## tetragonal La₂AsN in P4/mmm
PET-OMat-S (machine-learned potential) results
E_form: -1.10 eV per atom

## MnP-type nickel germanide, +1.6% uniaxial strain along [100], other dimensions held
PBE results
calculated band gap Eg: 0.00 eV